[r2SCAN meta-GGA] NbCoLaCaO6 (space group Pc, monoclinic): bulk modulus = 159 GPa
[derived from the RPA on a second structure type (on r2SCAN's orbitals)] NaCl-type barium polonide: abs(ΔE_RPA) relative to the zincblende (ZB) phase = 384 meV/atom
[r2SCAN+U] GaFe3Li4O8 (space group P-4m2, tetragonal), (101) surface: specific surface energy = 0.94 J/m2
[r2SCAN meta-GGA] Na3PdIn3O8 (space group R-3m), (0001) surface: E_vac − E_VBM = 2.78 eV
[r2SCAN meta-GGA] Fe4NaB4 (space group P42/n, tetragonal): formation energy = -0.06 eV per atom
[r2SCAN+U] MoLiP2O7 (space group P21, monoclinic) (remark: the magnetic order is undecided): net magnetization = 0.27 Bohr magnetons per atom
[r2SCAN meta-GGA] Ta3YO9 (space group P21/m, monoclinic): net magnetization = 0.00 Bohr magnetons per atom
[r2SCAN+U] W2ScFeO8 (space group P-1, triclinic): highest magnetic moment on any atom = 3.39 μ_B, μ0M = 0.00 T, magnetic energy difference ΔE = E_other − EFM (lowest-energy other order) = -10.2 meV per magnetic atom
[r2SCAN meta-GGA] NbTi4C4 (space group I4/m, tetragonal): V/N = 11.5 Å³ per atom
[HSE06 hybrid DFT] cesium hydrogen monofluorophosphate (space group P-1, triclinic): theoretical band gap = 7.16 eV
[r2SCAN meta-GGA] Hf3Sr4O10 (space group I4/mmm, tetragonal): formation energy = -3.57 eV per atom
[a test of r2SCAN+U's magnetic order (no splitting calculated)] VCs2F6 (space group Cmcm, orthorhombic) (remark: not an altermagnet): average altermagnetic spin splitting (HSE06) = 0.000 eV
[revTPSS] Mn3Ni (space group I4/mmm): V/N = 11.0 Å³ per atom
[r2SCAN+rVV10] chalcopyrite cadmium tin phosphide (space group I-42d, tetragonal): V/N = 25.2 Å³ per atom
[r2SCAN meta-GGA] AlTeI (space group Pnnm, orthorhombic), (010) surface: specific surface energy = 0.02 J/m2
[r2SCAN meta-GGA] Cd3Mg2TeS4 (space group Cmc21, orthorhombic): formation energy = -1.08 eV per atom
[r2SCAN meta-GGA] ε-Ag3Sn (space group Pmmn): formation energy = 0.02 eV per atom [expt.: formation enthalpy = -16.8 kJ/mol (298 K)]
[r2SCAN meta-GGA] Sn6Mn6Mg (space group P6/mmm, hexagonal): formation energy = -0.05 eV per atom
[r2SCAN+rVV10] ZnMg2Te3 (space group Cmc21, orthorhombic): formation energy = -0.85 eV per atom
[r2SCAN meta-GGA] Ir3Li (space group P63/mmc, hexagonal), no spin: theoretical band gap = 0.00 eV
[r2SCAN meta-GGA] ordered Sn0.5Ge0.5O2 (space group Cmmm, orthorhombic): formation energy = -1.79 eV per atom
[DD-r2SCANH with spin-orbit coupling] Al2MgGeN4 (space group I-42m, tetragonal): DD-r²SCANH Eg(min. direct) − Eg(fundamental) = 0.00 eV
[r2SCAN meta-GGA] Ga3Fe13 (space group Amm2, orthorhombic), (001) surface: specific surface energy = 2.07 J/m2
[r2SCANh] NbCu2TlS4 (space group Ama2, orthorhombic): V/N = 23.6 Å³ per atom